Computed values

rev-vdW-DF2 gives SnReSe4 (P2/m) an enthalpy of formation of -0.18 eV atom⁻¹.